Calculated properties

* Fr2Si4O9 in P-1, temperature: 300: HSE lattice thermal conductivity along c at 300 K by the Boltzmann equation in HSE06 0.93 W/(m K)